{"formula": "triclinic SrYO", "sg": "P-1", "case": "point defect V_O (q = 0) (site 1 of 2), 36-atom supercell, referenced to the pure elements", "xc": "LDA", "remark": "doubtful: it includes the strain energy of another functional's geometry", "formation energy [eV]": 7.2}
{"formula": "Sc2CrSbO8", "sg": "Cmmm", "case": "neutral Sc vacancy, 24-atom cell, from the pure elements", "xc": "HSE06", "remark": "doubtful: it includes the strain energy of another functional's geometry", "formation energy [eV]": 15.3}
{"formula": "tetragonal Ca2Pt4NiGe3", "sg": "P-4m2", "case": "point defect C_i (q = 0), 30-atom supercell, referenced to the pure elements", "xc": "optB88-vdW", "remark": "doubtful: it includes the strain energy of another functional's geometry", "formation energy [eV]": 2.4}
{"formula": "Cd6S5Se", "sg": "R3", "case": "neutral S interstitial, 24-atom cell, from the pure elements", "xc": "PBEsol+D3(BJ)", "remark": "doubtful: it includes the strain energy of another functional's geometry", "formation energy [eV]": 0.7}
{"formula": "orthorhombic Nb5WC2N4", "sg": "Imm2", "case": "point defect V_N (q = 0) (next to 6 Nb), 24-atom supercell, referenced to the pure elements", "xc": "PET-OMat-S (machine-learned potential)", "formation energy [eV]": 3.8}
{"formula": "tetragonal HfZr4Ag", "sg": "P4/mmm", "case": "point defect V_Zr (q = 0) (next to 4 Ag and 8 Zr), 24-atom supercell, referenced to the pure elements", "xc": "PBEsol", "formation energy [eV]": 2.3}
{"formula": "tetragonal Sr2Ir4ZnSn3", "sg": "P-4m2", "case": "point defect V_Sr (q = 0), 30-atom supercell, referenced to the pure elements", "xc": "PBEsol", "formation energy [eV]": 3.8}
{"formula": "tetragonal Au2AgAl", "sg": "P4/mmm", "case": "point defect V_Ag (q = 0), 32-atom supercell, referenced to the pure elements", "xc": "r2SCAN+SOC", "formation energy [eV]": 0.7}
{"formula": "monoclinic Sc4AsSb2Bi", "sg": "P2/m", "case": "point defect V_Sb (q = 0) (site 2 of 2), 32-atom supercell, referenced to the pure elements", "xc": "TM", "remark": "doubtful: it includes the strain energy of another functional's geometry", "formation energy [eV]": 3.1}
{"formula": "TlCdZrF7", "sg": "Cmcm", "case": "neutral Tl-on-Zr antisite, 40-atom cell, from the pure elements", "xc": "SevenNet-l3i5 (machine-learned potential)", "formation energy [eV]": 10.1}
{"formula": "rhombohedral AgF2H", "sg": "R-3m", "case": "point defect V_H (q = 0), 32-atom supercell, referenced to the pure elements", "xc": "LDA", "remark": "doubtful: it includes the strain energy of another functional's geometry", "formation energy [eV]": 2.4}
{"formula": "monoclinic CuMnSeTe", "sg": "Cm", "case": "point defect Se_Te (q = 0), 32-atom supercell, referenced to the pure elements", "xc": "PET-OMat-S (machine-learned potential)", "formation energy [eV]": -0.3}
{"formula": "trigonal BaGaAl", "sg": "P3m1", "case": "point defect Ba_i (q = 0), 54-atom supercell, referenced to the pure elements", "xc": "r2SCAN", "formation energy [eV]": 2.0}
{"formula": "In2GaTeSe2", "case": "point defect V_Ga (q = 0) (next to 1 In, 2 Se and 1 Te) in a sheet, 36-atom supercell, referenced to the pure elements", "xc": "r2SCAN+rVV10", "remark": "doubtful: it includes the strain energy of another functional's geometry", "formation energy [eV]": 2.1}
{"formula": "tetragonal Mg2LaPt2", "sg": "P4/mmm", "case": "point defect La_Mg (q = 0), 30-atom supercell, referenced to the pure elements", "xc": "PBEsol", "formation energy [eV]": 0.9}
{"formula": "GaSF", "case": "point defect V_Ga (q = 0) in a sheet, 48-atom supercell, referenced to the pure elements", "xc": "r2SCAN+D3(BJ)", "formation energy [eV]": 6.5}
{"formula": "NbMoS2Se2", "sg": "P-6m2", "case": "neutral S-on-Mo antisite, 24-atom cell, from the pure elements", "xc": "PET-OMAD-S (machine-learned potential)", "remark": "doubtful: it includes the strain energy of another functional's geometry", "formation energy [eV]": 4.4}
{"formula": "monoclinic Ag5Cu6Al", "sg": "Cm", "case": "point defect V_Cu (q = 0) (site 5 of 6), 36-atom supercell, referenced to the pure elements", "xc": "BEEF-vdW", "remark": "doubtful: it includes the strain energy of another functional's geometry", "formation energy [eV]": 0.6}
{"formula": "Ta4Pt", "sg": "I4/m", "case": "neutral Pt vacancy, 25-atom cell, Ta-rich", "xc": "r2SCAN+rVV10+SOC", "formation energy [eV]": 2.6}
{"formula": "cubic Pt7Ge", "sg": "Fm-3m", "case": "point defect V_Pt (q = 0) (next to 12 Pt), 32-atom supercell, Pt-rich conditions", "xc": "PBEsol", "formation energy [eV]": 1.1}
{"formula": "monoclinic ordered Sc3AsTe1.5Se0.5", "sg": "C2/m", "case": "point defect V_Sc (q = 0) (next to 2 As, 1 Se and 3 Te), 36-atom supercell, referenced to the pure elements", "xc": "OFR2", "remark": "doubtful: it includes the strain energy of another functional's geometry", "formation energy [eV]": 1.6}
{"formula": "hexagonal Sc2SnN", "sg": "P6_3/mmc", "case": "point defect Sn_i (q = 0), 32-atom supercell, referenced to the pure elements", "xc": "PBEsol", "formation energy [eV]": 6.4}
{"formula": "cubic BaB6", "sg": "Pm-3m", "case": "point defect V_B (q = 0), 28-atom supercell, B-rich conditions", "xc": "PET-OMat-S (machine-learned potential)", "formation energy [eV]": 4.4}
{"formula": "orthorhombic CsUAgSe3", "sg": "Cmcm", "case": "point defect V_U (q = 0), 36-atom supercell, referenced to the pure elements", "xc": "HSE06", "remark": "doubtful: it includes the strain energy of another functional's geometry", "formation energy [eV]": 7.1}